Crystal; Symmetry; System; Functional; Remark; Result; expt.
Sn4Se5S3; Cm, no. 8; nanosheet, 2 ML; HSE06@PBE; doubtful; electron affinity χ 5.16 eV; -
niobium silicide (NbSi2); P3112, no. 151; -; GGA-PBEsol; -; average DOS within approximately ±0.4 eV of the Fermi level 0.327 states/eV per atom; -
ScAl3O6; R3; neutral Al vacancy (site 2 of 3), 40-atom cell; HSE; -; "calculated largest energy gap near the Fermi level 5.710 eV; calculated electronic gap between occupied and empty levels 0.264 eV; total spin moment per cell 3 μ_B; maximum site-projected spin moment 0.531 μ_B"; -
delta-TiH2; -; (110) surface, 10.9 Å thick; r²SCAN; -; γ_surf 1.73 J/m²; -
zirconium tungsten carbide (ZrWC2); R-3m, no. 166; neutral vacancy on the carbon sublattice, supercell of 28 atoms; GGA-PBEsol; -; average DOS within approximately ±0.4 eV of the Fermi level 0.327 states/eV per atom; -
rock-salt VC; -; -; optB88-vdW; -; average DOS within approximately ±0.4 eV of the Fermi level 0.552 states/eV per atom; -
w-BN; -; neutral native boron interstitial, supercell of 48 atoms; PBE0@PBE; doubtful; calculated largest energy gap near the Fermi level 2.505 eV; undoped BN (phase not stated): band gap 6.0 eV (indirect)
TiVWN3; Amm2; (010) surface, 7.1 Å film; GGA-PBE; -; "average distance from each atom to its closest neighbor 2.048 Å; slab thickness between the outermost nuclei 5.556 Å; minimum nearest-neighbour distance 1.939 Å"; -
Mg6S3Te2Se; P31m, no. 157; (10-10) surface, 19.2 Å thick; GGA-PBE; -; E_vac − E_VBM 5.87 eV; -
nickel antimonide (NiSb2); Pnnm, no. 58; (001) surface, 7.8 Å thick; DFT-LDA; -; work function φ 4.74 eV; -
γ-WO3; -; neutral vacancy on the oxygen sublattice (site 2 of 6), supercell of 32 atoms; r²SCAN; doubtful: the result may have an error that comes from the set-up or the analysis; average outward relaxation of the first-neighbor shell around the defect 0.330 Å; -
Mg4Zn4Te5Se3; Pm; -; PET-OMat-S+D3(BJ) (machine-learned potential); -; atomic volume 28.1 Å³ per atom; -